DFT results

Task: estimate the PET-OMAD-S (machine-learned potential) result for Pt4PdCu4 (space group I4/mmm, #139).
Answer: GH 62.13 GPa, E_Hill 169.6 GPa, second-order elastic constant C11 310.3 GPa, second-order elastic constant C12 135.8 GPa, second-order elastic constant C13 182.2 GPa and second-order elastic constant C33 260.2 GPa

Task: estimate the r²SCAN+rVV10 result for Mg3NiIn3Ge2 (space group P-62m, #189).
Answer: D(E) averaged from about 0.2 eV below to about 0.2 eV above EF 0.210 states/eV per atom

Task: estimate the LDA result for the neutral point defect V_Te (site 4 of 9) in Sc2Bi3SbTe9 (space group P1, #1) (supercell size: 30 atoms).
Answer: calculated largest spacing between adjacent energy levels near the Fermi level 0.404 eV and calculated HOMO-LUMO gap 0.404 eV

Q: What does PBEsol give for Co4InSe8 (space group F-43m, #216)?
A: The D(E) averaged from about 0.4 eV below to about 0.4 eV above EF is 0.618 states/eV per atom.

Q: What does HSE03 give for TiSn4S5Se5 (space group Cm, #8)?
A: The calculated min. direct gap is 1.079 eV and the harmonic mean of the directional hole effective masses is 0.470 m₀.

Q: What does PBEsol give for Mg3IrZn8 (space group Cm)?
A: The D(E) averaged from about 0.4 eV below to about 0.4 eV above EF is 0.224 states/eV per atom.

Q: What does PBEsol+D3(BJ) give for a neutral Al-on-As antisite (site 1 of 3) in Ga2Al5P4As3 (space group R3m) (42-atom cell)?
A: The calculated HOMO-LUMO gap is 0.000 eV.

Task: estimate the PBEsol result for the (10-10) surface plane of CoAlF6 (space group R-3, #148) (film thickness 7.2 Å).
Answer: magnetization M 0.50 μ_B/atom